| Formula | Space group | System | Functional | Result |
|---|---|---|---|---|
| titanium disilicide | #70 | Cd diffusion by exchange with a vacancy, on Si's site, paired with a vacancy of Si, axes a < b < c | r²SCAN | Bader charge of Cd (in the lowest state) -0.16 e; magnetic moment of Cd (in the lowest state) 0 μB; relaxation volume (in the lowest state) 8.8 Å³; shortest Cd-Ti distance (in the lowest state) 2.65 Å; shortest Cd-Si distance (in the lowest state) 2.71 Å |
| Ti$_{2}$CN | #141 | diffusion of interstitial Cd, an ordered alloy | r²SCAN | Bader charge of Cd (at the transition state) 0.55 e; magnetic moment of Cd (at the transition state) 0 μB; relaxation volume (at the transition state) 28.5 Å³; shortest Cd-N distance (at the transition state) 1.96 Å; shortest Cd-C distance (at the transition state) 1.99 Å; shortest Cd-Ti distance (at the transition state) 2.22 Å |
| niobium carbide | #225 | Cd diffusion by exchange with a vacancy, on C's site, paired with a vacancy of C | r²SCAN | Bader charge of Cd (at the transition state) -0.28 e; magnetic moment of Cd (at the transition state) 0 μB; relaxation volume (at the transition state) 20.6 Å³; shortest Cd-C distance (at the transition state) 2.15 Å; shortest Cd-Nb distance (at the transition state) 2.50 Å |
| ditungsten carbide | #162 | Cd substituting for W | r²SCAN | Bader charge of Cd 0.50 e; magnetic moment of Cd 0 μB; relaxation volume 4.8 Å³; shortest Cd-C distance 2.25 Å; shortest Cd-W distance 2.84 Å |
| OsAl | #221 | Cd substituting for Al | r²SCAN | Bader charge of Cd 0.32 e; magnetic moment of Cd 0 μB; relaxation volume 6.1 Å³; shortest Cd-Os distance 2.66 Å; shortest Cd-Al distance 3.00 Å |
| ruthenium | #225 | cadmium on a ruthenium site at a coherent twin boundary (CTB) on (111) | r²SCAN | Bader charge of Cd (on the site nearest the fault plane) 0.26 e; distance from Cd to its nearest atom (on the site nearest the fault plane) 2.716 Å; Bader charge of Cd (far from the fault) 0.25 e; distance from Cd to its nearest atom (far from the fault) 2.762 Å; relaxation volume (far from the fault) 5.6 Å³ |
| zinc-blende cadmium telluride | - | Cd antisite on the Te site, charge +2 | r²SCAN | Bader charge of Cd (one atom 0.0 Å from the defect's centre) 0.11 e; Bader charge of Cd (mean over 3 atoms 3.3 Å from the defect's centre) 0.52 e; Bader charge of Cd (one atom 3.4 Å from the defect's centre) 0.53 e; Bader charge of Te (mean over 3 atoms 4.6 Å from the defect's centre) -0.58 e; Bader charge of Te (mean over 8 atoms 4.7 Å from the defect's centre) -0.58 e |
| RuTi | #221 | Cd substituting for Ru | r²SCAN | Bader charge of Cd -0.63 e; magnetic moment of Cd 0 μB; relaxation volume 6.5 Å³; shortest Cd-Ti distance 2.72 Å; shortest Cd-Ru distance 3.07 Å |
| osmium | #194 | substitutional Cd | r²SCAN | Bader charge of Cd 0.40 e; magnetic moment of Cd 0 μB; relaxation volume 4.2 Å³; shortest Cd-Os distance 2.74 Å |
| purple plague | #225 | Cd substituting for Al | r²SCAN | Bader charge of Cd 0.27 e; magnetic moment of Cd 0 μB; relaxation volume 7.1 Å³; shortest Cd-Au distance 2.73 Å; shortest Cd-Al distance 3.01 Å |
| cobalt disilicide | #225 | Cd substituting for Co | r²SCAN | Bader charge of Cd -0.42 e; magnetic moment of Cd 0 μB; shortest Cd-Si distance 2.57 Å |